First-principles data

monoclinic LaVO₄, substitutional sulfur impurity at the oxygen site (site 2 of 4), substituted fraction x = 1/16 | HSE06 hybrid DFT | substitution energy E_sub: 3.3 eV
NbTe₅ in Cmcm, no. 63, substitutional tantalum impurity at the niobium site, substituted fraction x = 1/6 | r²SCAN+rVV10 | substitution energy E_sub: 0.4 eV
Ga₅AlN₆ in Pmm2, no. 25, substitutional mercury impurity at the gallium site (site 1 of 3), substituted fraction x = 1/20 | PET-OMat-S (machine-learned potential) | substitution energy E_sub: 4.6 eV
ilmenite-type ZnSnO₃ in R3̄, no. 148, substitutional arsenic impurity at the tin site, substituted fraction x = 1/8 | PET-OMat-S (machine-learned potential) | substitution energy E_sub: 1.8 eV
Pd₃As in P1, no. 1, substitutional lead impurity at the arsenic site, substituted fraction x = 1/8 | HSE06 hybrid DFT | substitution energy E_sub: 1.0 eV
Mg₆PtIn₂ in P31m, no. 157, substitutional silver impurity at the indium site, substituted fraction x = 1/12 | HSE06 hybrid DFT | substitution energy E_sub: 0.0 eV
Mo₃Al₂C in P4₁32, no. 213, substitutional cadmium impurity at the molybdenum site, substituted fraction x = 1/12 | r2SCAN meta-GGA | substitution energy E_sub: 2.1 eV
CaPt₄Si₂ in P4₂/mnm, no. 136, substitutional hafnium impurity at the calcium site, substituted fraction x = 1/4 | SCAN (remark: doubtful: it includes the strain energy of another functional's geometry) | substitution energy E_sub: 0.8 eV
Sr₂Pt₄CuAl₃ in P4̄m2, no. 115, substitutional gallium impurity at the aluminum site (4-fold site), substituted fraction x = 1/12 | DFT-LDA (remark: doubtful: it includes the strain energy of another functional's geometry) | substitution energy E_sub: 0.3 eV
Ni₅Ge₃ in P6₃/mcm, no. 193, substitutional aluminum impurity at the germanium site, substituted fraction x = 1/12 | PET-MAD-S 1.6 (machine-learned potential) | substitution energy E_sub: -0.7 eV
Y3Pt2Si3 in Cmcm, Al substituting for Si (9-fold site), 1 in 18 | r2SCAN meta-GGA | substitution energy E_sub: 0.9 eV
La₈P₃NS₃ in R3̄m, no. 166, substitutional chlorine impurity at the sulfur site, substituted fraction x = 1/6 | r2SCAN meta-GGA | substitution energy E_sub: 0.7 eV
Ca₃La₃Pd₄ in C2, no. 5, substitutional lithium impurity at the palladium site (site 1 of 3), substituted fraction x = 1/12 | r²SCAN+SOC (remark: doubtful: it includes the strain energy of another functional's geometry) | substitution energy E_sub: 1.9 eV
Zr₂Ti₃Si₄ in P2₁/c, no. 14, substitutional germanium impurity at the silicon site (next to 1 Si, 5 Ti and 3 Zr), substituted fraction x = 1/16 | GGA-PBEsol | substitution energy E_sub: 0.3 eV
U₂Ru₂Sn in P4/mbm, no. 127, substitutional bismuth impurity at the tin site, substituted fraction x = 1/6 | PET-OMat-S (machine-learned potential) | substitution energy E_sub: 0.6 eV
BeCdZn₂S₄ in R3m, no. 160, substitutional antimony impurity at the sulfur site (next to 1 Be and 3 Zn), substituted fraction x = 1/16 | MACE-MPA-0 (machine-learned potential) | substitution energy E_sub: 3.2 eV
Sn₃Sb₄ in C2/m, no. 12, substitutional bismuth impurity at the tin site (site 1 of 3), substituted fraction x = 1/18 | GGA-PBEsol | substitution energy E_sub: 0.2 eV
CsBe₂I₅ in C2, no. 5, substitutional tellurium impurity at the iodine site (site 1 of 3), substituted fraction x = 1/20 | GGA-PBEsol | substitution energy E_sub: 2.1 eV
BaSe₃ in Pc, no. 7, substitutional antimony impurity at the selenium site (site 3 of 3), substituted fraction x = 1/24 | GGA-PBEsol (remark: doubtful) | substitution energy E_sub: 0.8 eV
Mg2SiO4 in Cmc21, Ca substituting for Mg (4-fold site), 1 in 12 | HSE06 hybrid DFT (remark: doubtful: it includes the strain energy of another functional's geometry) | substitution energy E_sub: -0.2 eV
LaMn₂SiN in Cmcm, no. 63, substitutional bismuth impurity at the manganese site, substituted fraction x = 1/12 | GGA-PBEsol (remark: not the ground state; doubtful) | substitution energy E_sub: 2.0 eV
VSe in Cmcm, no. 63, substitutional niobium impurity at the vanadium site, substituted fraction x = 1/16 | HSE06 hybrid DFT (remark: doubtful: it includes the strain energy of another functional's geometry) | substitution energy E_sub: 2.3 eV
SrAl4O7 in C2/c, Na substituting for Al (site 1 of 2), 1 in 8 | r²SCAN+rVV10 | substitution energy E_sub: 8.4 eV
Au2AgAlTe4 in I-42m, Bi substituting for Au, 1 in 8 | r2SCAN meta-GGA | substitution energy E_sub: -0.1 eV